First-principles data

Crystal & Case & Functional & Remark & Change in work function on coating [eV] \\
\hline
bare Cu(100) & ordered monolayer of the alkyne C10H18 (R-C≡CH → RCC* + ½ H2, R = octyl), 3.94 molecules per nm², 1 per cell & optB88-vdW on rev-vdW-DF2 geometries & this kind of calculation missed its lab check; such changes were mostly too negative; noisy by about 0.05 eV & -1.52 \\